DFT results

ScCrC2 (P63/mmc), no spin by r2SCAN meta-GGA → cell volume per atom 10.2 Å^3/atom
KCs6O2I (#225) by r2SCAN meta-GGA → cell volume per atom 44.5 Å^3/atom
NiScP (#62) by r2SCAN meta-GGA → bulk modulus K 158 GPa
RhYB (#109) by the learned potential PET-MAD, at its own relaxed structure and not DFT's → average atomic volume calculated with a machine-learning force field (MLFF) 16.19 Å^3/atom, formation energy calculated with a machine-learned force field (MLFF) -0.668 eV/atom, MLIP-predicted energy above the convex hull of competing phases 145 meV per atom